- HfO2: monoclinic HfO2 with 1 O and 4 H added, in charge state +2, structure 11b2b1: our DFT code (PBEsol) energy from the start 0.14 eV
- tetragonal YFe₂B₂ (space group I4/mmm): DFT (r2SCAN) formation energy -0.34 eV/atom
- LaMn2Si2 (space group I4/mmm): DFT (r2SCAN) formation energy -0.63 eV/atom
- orthorhombic ErOsSi (space group Pnma), pair: Os Si: PET-OMat scaled to r²SCAN, in a cluster expansion on structures that the potential relaxed and DFT didn't (remark: or higher) disordering temperature by a learned potential's cluster expansion, scaled to DFT 4000 K, temperature of full disorder by a learned potential's cluster expansion, scaled to DFT 4000 K
- trigonal PbSi₂O₆(101̄1) slab (space group P3̄1m): band alignment in G0W0 (on r²SCAN's bands) ionisation energy by G0W0 at the most stable face 9.47 eV, electron affinity by G0W0 6.21 eV
- Sn in the Si(001) surface at a strain of +3.5% and H chemical potential Δμ = −0.19 eV: our DFT code (LDA) surface energy 0.468 J/m², distance to a phase boundary 0.045 eV, segregation energy -0.151 eV
- cubic Cs₃KH₄ (space group I4̄3m): r²SCAN+rVV10 net magnetic moment 0.00 μB/atom
- monoclinic Bi₂CdS₄ (space group C2/m): r²SCAN+rVV10 calculated band gap 1.56 eV
- Re(0001)-supported Pt₃Sn with an applied strain of +1.2% at 150 °C: VASP (RPBE) d-band centre -2.55 eV, lowest exchange energy with the second layer 1.08 eV, CO adsorption energy -0.732 eV, M-CO stretch of atop CO 433 cm⁻¹
- MgAl2S4 (space group R-3m): DFT (r2SCAN) net magnetic moment 0.00 μB/atom
- CdTe grown in a hydrogen ambient (10^0 bar, 800 °C, anion share 0) with P at a doping level of 10^17 cm⁻³: our DFT code (r²SCAN) log10 of the holes per cm³ 16.97, supersaturation -1.01 eV
- SiO₂ with the STF topology at 309 K and 1.5 bar, N₂ containing 10% SF₆, depressurized to 0.02 bar: our DFT code (PBE-D4) share released 0.683 %
- hexagonal Au (space group P6₃/mmc): DFT (r2SCAN) net magnetic moment 0.00 μB/atom
- trigonal CdSb₂O₆(101̄1) slab (space group P3̄1c): r²SCAN+rVV10 (remark: perhaps lowered by a distortion) surface energy 1.43 J/m2
- Pt on Ru(0001) at 90 °C: RPBE energies in a Boltzmann average over cells with 0 to 3 CO CO coverage 0.035 ML
- Cu/Rh(100) (T = 450 K, F = 0.3 ML/s): VASP (PBE) terrace barrier 0.561 eV, descent barrier 0.402 eV, log10 of the islands per cm² 11.98, seed left bare at 1 ML 7.84 %, atoms swapped into the seed 0.0 %
- AlB2-type UB₂(101̄0) slab: DFT-PBE work function 2.70 eV; vs experiment: UB2 (P6/mmm): work function = 3.3 eV (thermionic emission)
- hexagonal LiBaRh(112̄0) slab (space group P6₃/mmc), alternate slab termination: DFT-PBE work function 3.03 eV
- Au(100)|NiO|MgO at −0.4% strain: PBE+U work function 3.39 eV, ordering energy 64.2 meV, film's stress 0.0972 N/m, work of separation 0.334 J/m²